Task: estimate the HSE12s result for tetragonal RuAu7 in I4/mmm.
Answer: net spin moment 0.00 Bohr magnetons per atom